First-principles data

4H-silicon carbide, In_{Si} center, 4H, hexagonal silicon site, -1 charge state, defect density 1e20 cm⁻³, electron-phonon scattering neglected, isotropic average
functional: HSE06 (partly with r2SCAN force constants) + T-matrix and Boltzmann transport
remark: the same calculation in r2SCAN missed its lab check on dopants that give free carriers; the defect's scattering is probably a little low; from a small supercell, whose images affect the defect strongly
reduction of the lattice thermal conductivity at 300 K: 63 %
added thermal resistivity at 300 K: 3.6 m K/kW